DFT results

Task: estimate the r2SCAN+D3(BJ) result for N (space group Immm) (at 3 GPa) (remark: doubtful).
Answer: hole mass (harmonic mean over directions) 3.345 m_e